Calculated properties

r²SCAN run on NaPd3B in No. 221, (210) face finished: work function = 3.67 eV
HSE06 run on Sr4Ga6O13 in No. 45 finished: net magnetic moment = 0.00 μB per atom
r2SCAN+rVV10 run on Lu2IrIn in No. 123 finished: volume = 21.5 Å³ per atom
r2SCAN+U+rVV10 run on VOCl in Pmmn finished: net magnetic moment = 0.00 μB per atom
r²SCAN run on LiPdPt6 in No. 225, (110) face finished: work function = 5.02 eV
r²SCAN run on Co2Ni in No. 139 finished: shear modulus = 107 GPa, Young's modulus = 275 GPa
r²SCAN run on CuGePSe in R3m finished: formation energy = -0.20 eV per atom
r²SCAN run on Ba3ZrRu2O9 in No. 194, (10-12) face finished: surface energy = 1.28 J/m²
r²SCAN run on Nb5Ge3B in P63/mcm finished: shear modulus = 120 GPa, Young's modulus = 299 GPa
RPBE run on TiRhZn in P-3m1, (0001) surface finished: adsorption energy of CO by RPBE = -1.094 eV
r²SCAN run on BaAg2O2 in I41/amd finished: electronic permittivity by r2SCAN = 5.39
r²SCAN run on SmAsO4 in No. 88 finished: density = 6.52 g/cm³, energy above competing phases = -262 meV/atom
r2SCAN+U run on Rb7Na4Ce4CuF24 in No. 1 finished: calculated band gap = 1.77 eV
r²SCAN run on PbTi3O7 in No. 11, (100) face finished: surface energy = 0.64 J/m²
r²SCAN run on Fe4Ni5 in No. 139, (107) face finished: surface energy = 2.42 J/m²
r2SCAN+rVV10 run on Hg2InBi5 in Cm finished: formation energy = 0.10 eV per atom